Calculated properties

one tungsten atom on an unsupported, defect-free monolayer of 1H-NbS₂; r2SCAN+rVV10 on rev-vdW-DF2 geometries (remark: this method missed its lab check; noisy, as this method makes the sheet falsely magnetic); E_sheet + E_free atom − E_sheet+atom at the most stable site 6.37 eV; ETS − E_free atom for penetration through the sheet -3.75 eV
one Ti atom on free-standing graphene with a divacancy whose 4 rim atoms are each terminated by one H; rev-vdW-DF2 on r2SCAN+rVV10 geometries (remark: the same calculation in r2SCAN+rVV10 missed its lab check); E_sheet + E_free atom − E_sheet+atom at the most stable site 2.95 eV; ETS − E_free atom for penetration through the sheet -2.51 eV; energy of the lowest-energy site referenced to the adatom on the pristine sheet -1.18 eV; transition-state energy of through-layer migration, adatom on the pristine layer as reference -0.75 eV
one Sb atom on free-standing pristine monolayer GaSe; r2SCAN+rVV10 (remark: this method missed its lab check); E_sheet + E_free atom − E_sheet+atom at the most stable site 0.20 eV; ETS − E_free atom for penetration through the sheet 0.98 eV; energy change on moving one Sb atom from the bulk to its most stable site 2.59 eV; transition-state energy for passing through the sheet, relative to bulk Sb 3.77 eV
one Mo atom on free-standing monolayer 1T-PtSe2 with two Se vacancies, one in each face and as close as they can be; rev-vdW-DF2 on r2SCAN+rVV10 geometries (remark: the same calculation in r2SCAN+rVV10 missed its lab check; a lower state that displaces an atom of the sheet isn't counted); E_sheet + E_free atom − E_sheet+atom at the most stable site 4.73 eV; energy of the lowest-energy site referenced to the adatom on the pristine sheet -2.84 eV
single Ag atom on freestanding monolayer 1H-MoSe₂ with one Mo and its six coordinating Se atoms removed; rev-vdW-DF2 on r2SCAN+rVV10 geometries (remark: the same calculation in r2SCAN+rVV10 missed its lab check; the empty opening is metastable); E_sheet + E_free atom − E_sheet+atom at the most stable site 3.87 eV; energy of the lowest-energy site referenced to the adatom on the pristine sheet -3.17 eV
one Sb atom on free-standing monolayer 1T-PtSe2 with two Se vacancies, one in each face and as close as they can be; r2SCAN+rVV10 (remark: this method missed its lab check; may not be converged); E_sheet + E_free atom − E_sheet+atom at the most stable site 4.28 eV; ETS − E_free atom for penetration through the sheet -2.51 eV; energy change on moving one Sb atom from the bulk to its most stable site -1.49 eV; transition-state energy for passing through the sheet, relative to bulk Sb 0.28 eV; energy of the lowest-energy site referenced to the adatom on the pristine sheet -3.24 eV; transition-state energy of through-layer migration, adatom on the pristine layer as reference -1.47 eV
aluminium (Al) [Fm-3m], Si_Al-N_i pair, pair at 1.78 Å in a cell of 108 lattice sites, no bridging host atoms, 3 Al in the first shell of N; r²SCAN (remark: not checked against measurements); Eb (positive if bound) -0.070 eV
single Sb atom on freestanding GaS monolayer with one S vacancy in the top S layer; rev-vdW-DF2 on r2SCAN+rVV10 geometries (remark: the same calculation in r2SCAN+rVV10 missed its lab check; may not be converged); E_sheet + E_free atom − E_sheet+atom at the most stable site 2.67 eV; ETS − E_free atom for penetration through the sheet 0.92 eV; energy of the lowest-energy site referenced to the adatom on the pristine sheet -2.45 eV; transition-state energy of through-layer migration, adatom on the pristine layer as reference 1.14 eV
copper (Cu) [Fm-3m], substitutional F-S pair (both on Cu sites), supercell size: 108 sites; RPBE on rescaled r2SCAN geometries (remark: the same calculation in r2SCAN missed its lab check on indium's pairs in Cu and Ag; the two sharing one site, which wasn't tried, may be lower); binding energy Eb in the most energetically favorable arrangement identified (positive values indicate attraction) 0.388 eV
one Ti atom on free-standing monolayer InSe with one Se vacancy in the upper face; RPBE on r2SCAN+rVV10 geometries (remark: the same calculation in r2SCAN+rVV10 missed its lab check; a lower state that displaces an atom of the sheet isn't counted); E_sheet + E_free atom − E_sheet+atom at the most stable site 4.04 eV; energy of the lowest-energy site referenced to the adatom on the pristine sheet -2.55 eV
single K atom on suspended graphene with a one-ring pore (six C atoms removed) and N substituted at its 6 rim sites; rev-vdW-DF2 on r2SCAN+rVV10 geometries (remark: the same calculation in r2SCAN+rVV10 missed its lab check); E_sheet + E_free atom − E_sheet+atom at the most stable site 4.62 eV; energy of the lowest-energy site referenced to the adatom on the pristine sheet -3.37 eV
one manganese atom on an unsupported, defect-free monolayer of 1H-MoSe₂; r2SCAN+rVV10 (remark: this method missed its lab check); E_sheet + E_free atom − E_sheet+atom at the most stable site 0.88 eV; ETS − E_free atom for penetration through the sheet 0.06 eV; energy change on moving one Mn atom from the bulk to its most stable site 2.57 eV; transition-state energy for passing through the sheet, relative to bulk Mn 3.51 eV
one Mo atom on free-standing pristine monolayer 1H-WSe2, at 4% biaxial tension; RPBE on r2SCAN+rVV10 geometries (remark: the same calculation in r2SCAN+rVV10 missed its lab check); E_sheet + E_free atom − E_sheet+atom at the most stable site 2.50 eV
one Mo atom on free-standing graphene with a single C vacancy under 4% biaxial tensile strain; RPBE on r2SCAN+rVV10 geometries (remark: the same calculation in r2SCAN+rVV10 missed its lab check); E_sheet + E_free atom − E_sheet+atom at the most stable site 7.60 eV; ETS − E_free atom for penetration through the sheet -4.57 eV; energy of the lowest-energy site referenced to the adatom on the pristine sheet -7.62 eV; transition-state energy of through-layer migration, adatom on the pristine layer as reference -4.59 eV
one Cr atom on free-standing monolayer 1T-HfSe2 with one Se vacancy in the upper face; rev-vdW-DF2 on r2SCAN+rVV10 geometries (remark: the same calculation in r2SCAN+rVV10 missed its lab check); E_sheet + E_free atom − E_sheet+atom at the most stable site 2.33 eV; energy of the lowest-energy site referenced to the adatom on the pristine sheet 0.10 eV
single Ni atom on freestanding GaSe monolayer with one Se vacancy in the top Se layer; r2SCAN+rVV10 (remark: this method missed its lab check); E_sheet + E_free atom − E_sheet+atom at the most stable site 5.43 eV; ETS − E_free atom for penetration through the sheet -2.89 eV; energy change on moving one Ni atom from the bulk to its most stable site -0.58 eV; transition-state energy for passing through the sheet, relative to bulk Ni 1.96 eV
single Re adatom on suspended graphene containing a triple vacancy; rev-vdW-DF2 on r2SCAN+rVV10 geometries (remark: the same calculation in r2SCAN+rVV10 missed its lab check; a second code binds it more weakly); E_sheet + E_free atom − E_sheet+atom at the most stable site 9.29 eV; ETS − E_free atom for penetration through the sheet -8.93 eV
single Cd atom on freestanding pristine monolayer InSe; RPBE on r2SCAN+rVV10 geometries (remark: the same calculation in r2SCAN+rVV10 missed its lab check); E_sheet + E_free atom − E_sheet+atom at the most stable site -0.18 eV; ETS − E_free atom for penetration through the sheet 2.00 eV
one Ag atom on free-standing monolayer h-BN with a single B vacancy, at 6% biaxial tension; HSE06+rVV10 on r2SCAN+rVV10 geometries (remark: the same calculation in r2SCAN+rVV10 missed its lab check); E_sheet + E_free atom − E_sheet+atom at the most stable site 3.94 eV; ETS − E_free atom for penetration through the sheet -3.32 eV; energy of the lowest-energy site referenced to the adatom on the pristine sheet -3.73 eV; transition-state energy of through-layer migration, adatom on the pristine layer as reference -3.12 eV
single Sn atom on unsupported 1H-phase WS₂ monolayer with one substitutional O at an upper-face S site; RPBE on r2SCAN+rVV10 geometries (remark: the same calculation in r2SCAN+rVV10 missed its lab check); E_sheet + E_free atom − E_sheet+atom at the most stable site 0.33 eV; ETS − E_free atom for penetration through the sheet 6.60 eV; energy of the lowest-energy site referenced to the adatom on the pristine sheet 0.14 eV; transition-state energy of through-layer migration, adatom on the pristine layer as reference 7.07 eV
single Co atom on freestanding pristine monolayer GaSe; HSE06+rVV10 on r2SCAN+rVV10 geometries (remark: the same calculation in r2SCAN+rVV10 missed its lab check); E_sheet + E_free atom − E_sheet+atom at the most stable site 2.57 eV; ETS − E_free atom for penetration through the sheet -0.97 eV
individual Sc atom on free-standing graphene with a pore-6 defect (six atoms of one ring removed), its 6 edge atoms each decorated with a single H; RPBE on r2SCAN+rVV10 geometries (remark: the same calculation in r2SCAN+rVV10 missed its lab check); E_sheet + E_free atom − E_sheet+atom at the most stable site 1.31 eV; ETS − E_free atom for penetration through the sheet -0.30 eV; energy of the lowest-energy site referenced to the adatom on the pristine sheet -0.45 eV; transition-state energy of through-layer migration, adatom on the pristine layer as reference 0.55 eV
Au adatom on free-standing graphene with a divacancy; HSE06+rVV10 on r2SCAN+rVV10 geometries (remark: the same calculation in r2SCAN+rVV10 missed its lab check); E_sheet + E_free atom − E_sheet+atom at the most stable site 4.98 eV; ETS − E_free atom for penetration through the sheet -4.98 eV; energy of the lowest-energy site referenced to the adatom on the pristine sheet -4.67 eV; transition-state energy of through-layer migration, adatom on the pristine layer as reference -4.67 eV
one Mo atom on free-standing monolayer 1T-HfS2 with two S vacancies, one in each face and as close as they can be; rev-vdW-DF2 on r2SCAN+rVV10 geometries (remark: the same calculation in r2SCAN+rVV10 missed its lab check; may not be converged); E_sheet + E_free atom − E_sheet+atom at the most stable site 4.59 eV; ETS − E_free atom for penetration through the sheet -3.18 eV; energy of the lowest-energy site referenced to the adatom on the pristine sheet -0.44 eV; transition-state energy of through-layer migration, adatom on the pristine layer as reference 0.97 eV
one W atom on free-standing monolayer 1H-WS2 with O in place of one S of the upper face; HSE06+rVV10 on r2SCAN+rVV10 geometries (remark: the same calculation in r2SCAN+rVV10 missed its lab check; a lower state that displaces an atom of the sheet isn't counted); E_sheet + E_free atom − E_sheet+atom at the most stable site 3.33 eV; energy of the lowest-energy site referenced to the adatom on the pristine sheet -1.98 eV
one Ru atom on free-standing monolayer 1H-MoTe2 with one Te vacancy in the upper face; r2SCAN+rVV10 (remark: this method missed its lab check); E_sheet + E_free atom − E_sheet+atom at the most stable site 5.58 eV; ETS − E_free atom for penetration through the sheet -2.50 eV; energy change on moving one Ru atom from the bulk to its most stable site 1.09 eV; transition-state energy for passing through the sheet, relative to bulk Ru 4.18 eV; energy of the lowest-energy site referenced to the adatom on the pristine sheet -2.88 eV; transition-state energy of through-layer migration, adatom on the pristine layer as reference 0.20 eV
one Na atom on free-standing monolayer 1H-MoSe2 with two Se vacancies, one in each face and as close as they can be; rev-vdW-DF2 on r2SCAN+rVV10 geometries (remark: the same calculation in r2SCAN+rVV10 missed its lab check); E_sheet + E_free atom − E_sheet+atom at the most stable site 1.90 eV; ETS − E_free atom for penetration through the sheet 2.35 eV; energy of the lowest-energy site referenced to the adatom on the pristine sheet -1.03 eV; transition-state energy of through-layer migration, adatom on the pristine layer as reference 3.22 eV
one Pt atom on free-standing pristine monolayer 1T-ZrS2; rev-vdW-DF2 on r2SCAN+rVV10 geometries (remark: the same calculation in r2SCAN+rVV10 missed its lab check); E_sheet + E_free atom − E_sheet+atom at the most stable site 4.96 eV
single Ir atom on freestanding pristine monolayer InSe; RPBE on r2SCAN+rVV10 geometries (remark: the same calculation in r2SCAN+rVV10 missed its lab check); E_sheet + E_free atom − E_sheet+atom at the most stable site 4.55 eV; ETS − E_free atom for penetration through the sheet -2.78 eV
one hafnium atom on free-standing graphene with a double vacancy whose 4 edge atoms are replaced by nitrogen; HSE06+rVV10 on r2SCAN+rVV10 geometries (remark: the same calculation in r2SCAN+rVV10 missed its lab check); E_sheet + E_free atom − E_sheet+atom at the most stable site 9.36 eV; ETS − E_free atom for penetration through the sheet -7.99 eV; energy of the lowest-energy site referenced to the adatom on the pristine sheet -7.74 eV; transition-state energy of through-layer migration, adatom on the pristine layer as reference -6.37 eV
one Ga atom on free-standing monolayer 1H-MoS2 with two S vacancies, one in each face and as close as they can be; RPBE on r2SCAN+rVV10 geometries (remark: the same calculation in r2SCAN+rVV10 missed its lab check); E_sheet + E_free atom − E_sheet+atom at the most stable site 1.78 eV; ETS − E_free atom for penetration through the sheet 1.53 eV; energy of the lowest-energy site referenced to the adatom on the pristine sheet -1.03 eV; transition-state energy of through-layer migration, adatom on the pristine layer as reference 2.29 eV
one Ru atom on free-standing single-layer 1T-PtSe₂ with one Pt atom removed; HSE06+rVV10 on r2SCAN+rVV10 geometries (remark: the same calculation in r2SCAN+rVV10 missed its lab check; a much deeper state that heals the lattice may be missing; a lower state that displaces an atom of the sheet isn't counted); E_sheet + E_free atom − E_sheet+atom at the most stable site 6.26 eV; energy of the lowest-energy site referenced to the adatom on the pristine sheet -3.72 eV